Crystal  Case  Functional  Remark  E_act (adsorbed reactants → TS) [eV]  ETS relative to the separated reactants [eV]  Reverse barrier height [eV]  Overall ΔE‡ (greatest rise from any state to any that follows it) [eV]
(001)-oriented silicon with a chemisorbed hydrogen adlayer (2×1 reconstruction)  reaction SnCl2(g) + H* → SnHCl2* (insertion in a surface bond) at a surface Ge atom next to Ge, 2.36 nm² cell  HSE06-D3(BJ)//r2SCAN+rVV10 with a ωB97M-V cluster correction  not checked against measurements  1.54  0.84  1.56  1.54